Computed values

Within HSE06, an iron-for-iridium substitution (Fe_Ir) (next to 6 Hf, 4 Ir and 2 Mg) in MgHf5Ir6 (C2/m) (1 out of 12) is found to have a substitution energy E_sub of 2.44 eV.
Within PBEsol, LaBi3Fe4O12 (Pm) (remark: doubtful: the moment doesn't fit the electron count, so bands are partly filled on this k-mesh) is found to have a N(E) within ~0.4 eV of E_F of 0.580 states/eV per atom, a spin polarization near the Fermi level of -65.46 % and a max. atomic spin moment m_s of 3.130 Bohr magnetons.
Li substituting for Cu in CaLaCuTe3 (Cmcm) (1 in 6) was studied in DD-r2SCANH, where its calculated max. energy gap near E_F equals 1.696 eV and its calculated HOMO-LUMO gap equals 1.696 eV.
Within LDA, a phosphorus-for-sulfur substitution (P_S) (site 4 of 4) in ZrSn3S8 (P-3m1) (1 out of 24) is found to have a total magnetic moment per cell of 0.999 Bohr magnetons and a max. atomic spin moment m_s of 0.209 Bohr magnetons.